1. CaPbHfTiO6 in I-4: LDA+U (remark: doubtful: it includes the strain energy of another functional's geometry) energy of mixing from CaPbTi2O6 and CaPbHf2O6 in the I-42m structure 1.645 meV/atom